First-principles data

Q: What does LAK on r²SCAN geometries give for an O atom (bonded to 4 In; 2.92 Å from the defect) at an O vacancy holding two H (charge +2; as one H on metal and a hydroxyl; the missing O was bonded to 2 In and 2 Zn; nearest metals Zn at 2.2 Å, In at 2.2 Å, Zn at 2.3 Å, In at 2.6 Å and In at 2.9 Å) in amorphous oxide of In and Zn in the atomic ratio 2:1 (remark: such values missed their lab check; a learned potential made the glass; includes a lasting rearrangement of the glass)?
A: The ¹⁷O quadrupole coupling C_Q (eQV_zz/h) is 1.98 MHz.

Q: What does r²SCAN give for a substrate-free layer, 0.8 nm thick, parallel to the (010) plane of Ru$_{2}$Si in Pnma (4 atomic layers, 300 K, current along [001]) (remark: not checked against measurements)?
A: The ballistic conductance per unit width at E − E$_{F}$ = -0.2 eV is 3.41 G₀/nm, the ballistic conductance per unit width at E − E$_{F}$ = -0.1 eV is 3.09 G₀/nm, the ballistic conductance per unit width at E − E$_{F}$ = +0.1 eV is 3.84 G₀/nm and the ballistic conductance per unit width at E − E$_{F}$ = +0.2 eV is 4.22 G₀/nm.

Task: estimate the PBEsol on r²SCAN geometries result for an osmium-on-nitrogen substitution in Ta$_{4}$N$_{5}$ in I4/m (the lowest of the inequivalent sites) (remark: not checked against measurements).
Answer: heat of solution of osmium (references: bulk Os, N$_{2}$) 5.37 eV

Q: What does ωB97X-D3(BJ) give for vapor-phase HCOOH addition to WOCl$_{4}$ producing W(HCOO)(OH)Cl$_{4}$?
A: The W partial charge in the first reactant (Hirshfeld scheme) is 0.69 e, the length of the reacting H–O bond in the second reactant is 0.97 Å and the MBO of the reacting H–O bond in reactant 2 is 0.95.